{"compound": "CuAgHgSiTe₄", "space_group": "#82", "method": "HSE06", "E_f [eV/atom]": -0.22}
{"compound": "Na2YAuI5Br", "space_group": "P1", "method": "PBEsol", "harmonic mean of the directional hole effective masses [m0]": 0.719, "Hill shear modulus [GPa]": 4.06, "Young's modulus E in the Hill approximation [GPa]": 10.98, "Poisson's ratio from the Hill-averaged bulk and shear moduli": 0.351, "polycrystalline P-wave velocity [km s⁻¹]": 1.923}
{"compound": "Fe₈Co₂AlSn", "space_group": "#139", "method": "PET-OMat-S (machine-learned potential)", "bulk modulus B0 [GPa]": 115}
{"compound": "Cu₄Ni", "space_group": "#12", "method": "PBEsol", "remark": "doubtful: it relaxed to a cell whose proportions differ from the given one's by over 8%", "basal-plane resistivity due to electron-phonon scattering at 300 K [micro-ohm cm]": 2.165, "phonon-limited electrical resistivity ρc at 300 K [micro-ohm cm]": 2.218, "electron-phonon coupling strength λ": 0.087, "electronic mean free path at T = 300 K [nm]": 36.19, "observed": "Cu0.8Ni0.2 (alloy, Fm-3m): resistivity 26 μΩ cm (295 K, as received)"}